Computed values

rev-vdW-DF2 run on H2O* decomposition to OH* and H* on the (211) face of rhodium carrying 1.7 acetylacetonate groups per square nanometer, 1.78 nm² cell, acac: acetylacetonate finished: dTS(O-H), breaking bond = 1.55 Å, magnitude of the imaginary vibrational wavenumber at the saddle point, slab kept rigid = 704 cm^-1, q_ads(TS), net Bader charge = -0.24 e, ZPE correction to the forward barrier = -0.20 eV